DFT results

crystal, case, functional, remark, dissociation energy at 0 K [eV]
dissociation of ReOF3⁻ into ReF3⁻ and O in the gas phase, -, ωB97M-V//ωB97X-D3(BJ), not checked against measurements, 7.13
gas-phase dissociation TiMe4⁻ → TiMe3 + CH3⁻, -, ωB97M-V//ωB97X-D3(BJ), not checked against measurements, 3.37
the gas-phase dissociation CrO2Cl⁺ → CrO2 + Cl⁺, -, ωB97M-V//ωB97X-D3(BJ), "not checked against measurements; the double hybrid and the other functionals disagree; unsure, as CCSD(T) disagrees", 5.64
H atom loss from the rearranged gas-phase CH2BrI⁺ ion to give CHBrI⁺, -, ωB97M-V//ωB97X-D3(BJ), not checked against measurements, 2.57
"gas-phase dissociation Ir(acac)(C4H6)⁺ → Ir(acac)⁺ + 1,3-C4H6", "acac: acetylacetonato, ligand: butadiene", ωB97M-V//ωB97X-D3(BJ), "not checked against measurements; includes a large, rough spin-orbit shift", 3.90
gas-phase bond cleavage in RuCl2(CO)2⁻ yielding RuCl(CO)2 + Cl⁻, -, ωB97M-V//ωB97X-D3(BJ), not checked against measurements, 2.47
gas-phase dissociation GaMe3(PH3)⁺ → GaMe2(PH3) + CH3⁺, -, ωB97M-V//ωB97X-D3(BJ), not checked against measurements, 5.01
"anion fragmentation (Rh(SiH3)(CO)4⁻ → Rh(CO)4 + SiH3⁻, gas phase)", -, ωB97M-V//ωB97X-D3(BJ), not checked against measurements, 2.14